{"formula": "Zr2Au2Ga3", "sg": "Cmcm", "xc": "r2SCAN", "Vzz(Au) [×10²¹ V/m²]": 15.9, "asymmetry parameter η of the Au EFG tensor": 0.20, "absolute value of the nuclear quadrupole coupling constant of gold [MHz]": 210, "highest Au NQR frequency [MHz]": 106}